First-principles data

crystal; symmetry; case; functional; remark; result
trigonal Cr3HfTi2N6; P3m1, #156; neutral chromium vacancy (VCr) (site 1 of 3), 48 atoms/cell; r2SCAN+rVV10; -; "density of electronic states g(E) within roughly 0.4 eV on either side of the Fermi level 0.263 states/eV per atom; near-EF spin polarization -10.44 %; net spin magnetic moment per cell 27.79 μ_B; highest spin magnetic moment among all atomic sites 2.507 μ_B"
tetragonal CaPt2AlGe; P4/nmm, #129; -; r2SCAN+SOC; -; density of electronic states g(E) within roughly 0.4 eV on either side of the Fermi level 0.500 states/eV per atom
tetragonal MnTe4; P4/mcc, #124; -; WC; not the ground state; "density of electronic states g(E) within roughly 0.4 eV on either side of the Fermi level 0.622 states/eV per atom; near-EF spin polarization 40.72 %; highest spin magnetic moment among all atomic sites 2.986 μ_B"
orthorhombic ordered Mg0.5Hg0.5Te; Pmn2_1, #31; (100) facet, slab thickness = 9.2 Å; HSE; -; "average distance from each atom to its closest neighbor 2.758 Å; z_max − z_min of the slab's atomic positions 7.460 Å; minimum distance between any two atoms 2.741 Å"
CaY2O2; I4/mmm; (100) surface, 5.8 Å film; r2SCAN+D3(BJ); doubtful; density of electronic states g(E) within roughly 0.2 eV on either side of the Fermi level 0.483 states/eV per atom
tetragonal Ti5Au2Al; I4/mmm, #139; (100) facet, slab thickness = 6.0 Å; r²SCAN; -; density of electronic states g(E) within roughly 0.2 eV on either side of the Fermi level 1.152 states/eV per atom
trigonal SnSi3C2Ge2; P3m1, #156; neutral germanium vacancy (VGe) (site 2 of 2), 32 atoms/cell; GGA-PBEsol; -; density of electronic states g(E) within roughly 0.4 eV on either side of the Fermi level 0.171 states/eV per atom
orthorhombic Ba2SrAg; Pnma, #62; (100) facet, slab thickness = 8.5 Å; LDA; -; electron work function 2.45 eV
monoclinic ordered Ge0.75Si0.25; P2_1/m, #11; (110) facet, 10.1 Å slab, dangling bonds saturated with H; LDA; -; E_vac − E_CBM 3.59 eV
monoclinic Sc2AgGa2; C2/m, #12; (010) facet, slab thickness = 8.5 Å; GGA-PBEsol; -; electron work function 4.03 eV
Mg6Y3ScCo4; Cm; -; HSE; -; cell volume per atom 20.8 Å^3/atom
hexagonal Mg3Y3Au2Cu; P-62m, #189; -; r²SCAN; -; density of electronic states g(E) within roughly 0.2 eV on either side of the Fermi level 0.730 states/eV per atom
rhombohedral AuSn2Bi; R3m, #160; (11-20) facet, slab thickness = 8.5 Å; r²SCAN; -; electron work function 4.14 eV
monoclinic Ti5MoC6; C2/m, #12; -; WC; -; density of electronic states g(E) within roughly 0.4 eV on either side of the Fermi level 0.289 states/eV per atom
WMo2AlN4; P3m1; (11-20) surface, 4.4 Å film; HSE; -; electron work function 3.78 eV
cubic Nb9Mo7; Pm-3m, #221; tungsten-on-niobium substitution (WNb) (next to 8 Nb), 1 of 18 replaced; r²SCAN; -; substitution energy E_sub -0.05 eV
CoPd2Ni5; Immm; (001) surface, 7.5 Å film; EAM (force field); -; surface energy σ 2.25 J m⁻²
cubic Hf2CuGa; Fm-3m, #225; cobalt-on-copper substitution (CoCu), dopant: Co, 12.5%; r²SCAN; -; "density of electronic states g(E) within roughly 0.4 eV on either side of the Fermi level 0.422 states/eV per atom; near-EF spin polarization 1.90 %; net spin magnetic moment per cell 2.221 μ_B; highest spin magnetic moment among all atomic sites 1.797 μ_B"
monoclinic MgGaAs; C2, #5; (001) facet, slab thickness = 15.0 Å; HSE; doubtful: the cell's symmetry or starting geometry may have kept it from a lower structure; electron work function 3.33 eV
tetragonal EuFe2P2; I4/mmm, #139; neutral iron vacancy (VFe), pure-element reservoirs, 25-atom supercell; PET-OMat-S (machine-learned potential); -; defect formation energy 1.50 eV
trigonal ZrSn4Se10; P-3m1, #164; neutral selenium vacancy (VSe) (site 4 of 5), pure-element reservoirs, 45-atom supercell; MACE-MPA-0+D3(BJ) (machine-learned potential); -; defect formation energy 1.28 eV
monoclinic AlAsSe3; C2/m, #12; neutral selenium vacancy (VSe) (next to 2 As), pure-element reservoirs, 30-atom supercell; LDA; doubtful: it includes the strain energy of another functional's geometry; defect formation energy 1.37 eV
monoclinic Pb3SSe2; P2_1/m, #11; (010) facet, slab thickness = 8.5 Å; optPBE-vdW; -; calculated band gap 1.22 eV
orthorhombic LaRhNiAl2; Cmme, #67; -; BLYP; -; density of electronic states g(E) within roughly 0.4 eV on either side of the Fermi level 0.656 states/eV per atom